Simulation summary

| Crystal | Symmetry | System | Method | Result |
|---|---|---|---|---|
| 2H delafossite CuAlO<sub>2</sub> | - | copper-site manganese, 1/8 substitution | SCAN0 | calculated energy gap between occupied and unoccupied states 1.456 eV; total spin magnetic moment of the cell 4 Bohr magnetons; largest on-site spin moment 4.095 Bohr magnetons |
| stannite Cu<sub>2</sub>CdGeSe<sub>4</sub> | - | cadmium-site gold, 1/5 substitution | DFT (LDA) | calculated energy gap between occupied and unoccupied states 0.000 eV |
| Cs2RuCl6 | Fm-3m | - | hybrid DFT (HSE06) | calculated energy gap between occupied and unoccupied states 1.838 eV; largest on-site spin moment 1.459 Bohr magnetons |
| Ga<sub>6</sub>NP<sub>3</sub>As<sub>2</sub> | P1 | phosphorus-site tellurium (site 1 of 3), 1/6 substitution | DFT (PBEsol) | calculated energy gap between occupied and unoccupied states 0.000 eV |
| In<sub>4</sub>Al<sub>3</sub>As<sub>2</sub>Sb<sub>5</sub> | Cm | aluminum-site zinc (next to 4 Sb), 1/9 substitution | DFT (r2SCAN) | calculated energy gap between occupied and unoccupied states 0.000 eV |
| trigonal LiNbO<sub>3</sub> | - | lithium-site platinum, 1/14 substitution | sX-LDA | calculated energy gap between occupied and unoccupied states 1.340 eV; total spin magnetic moment of the cell 1 Bohr magnetons; largest on-site spin moment 0.834 Bohr magnetons |
| ordered In<sub>0.5</sub>Al<sub>0.5</sub>P<sub>0.5</sub>Sb<sub>0.5</sub> | Cm | neutral vacancy on the phosphorus sublattice (site 1 of 4), supercell of 32 atoms | hybrid DFT (HSE06) | calculated energy gap between occupied and unoccupied states 0.000 eV |
| PtN<sub>2</sub> | Pa-3 | platinum-site tungsten, 1/8 substitution | vdW-DF-cx+U | calculated energy gap between occupied and unoccupied states 0.000 eV |
| Cu<sub>3</sub>PSe<sub>4</sub> | Pmn2<sub>1</sub> | copper-site vanadium (site 1 of 2), 1/12 substitution | DFT (LDA) | calculated energy gap between occupied and unoccupied states 0.072 eV |
| Sr2GeO4 | P21/m | neutral Sr vacancy (site 1 of 2), 28-atom cell | DD-RSH-CAM | calculated energy gap between occupied and unoccupied states 4.138 eV; total spin magnetic moment of the cell 2 Bohr magnetons; largest on-site spin moment 0.708 Bohr magnetons |
| ordered AlAs<sub>0.5</sub>Sb<sub>0.5</sub> | P3m1 | neutral vacancy on the antimony sublattice (site 1 of 2), supercell of 32 atoms | r²SCAN+D3(BJ)-ATM | calculated energy gap between occupied and unoccupied states 0.000 eV |
| KFeFCl2 | P4/mmm | Cs substituting for K, 1 in 6 | HSE12 | calculated energy gap between occupied and unoccupied states 4.992 eV; total spin magnetic moment of the cell 0.000 Bohr magnetons; largest on-site spin moment 3.690 Bohr magnetons |
| GdPS | Pnma | - | DFT (PBEsol) | calculated energy gap between occupied and unoccupied states 0.149 eV |
| Hg<sub>4</sub>Zn<sub>2</sub>Se<sub>3</sub>Te<sub>3</sub> | P3m1 | zinc-site gallium (next to 4 Se), 1/6 substitution | hybrid DFT (HSE06) | calculated energy gap between occupied and unoccupied states 0.000 eV |
| AuAsO3 | C2/m | neutral F interstitial, 30-atom cell | SG4 | calculated energy gap between occupied and unoccupied states 0.000 eV |
| AuCoO<sub>2</sub> | P6<sub>3</sub>/mmc | cobalt-site nickel, 1/8 substitution | RS-DDH | calculated energy gap between occupied and unoccupied states 0.000 eV; total spin magnetic moment of the cell 1 Bohr magnetons; largest on-site spin moment 1.362 Bohr magnetons |